Computed values

Calculations on the 119Sn Mössbauer effect in silver tin diselenide in P4/mmm with r2SCAN yield a Sn IS vs. CaSnO₃ or SnO₂ of 3.04 mm/s, a tin quadrupole splitting Δ of 0.45 mm/s, an EFG tensor eigenvalue Vzz for Sn of -5.43 ×10²¹ V/m² and a quadrupole asymmetry parameter for tin of 0.00.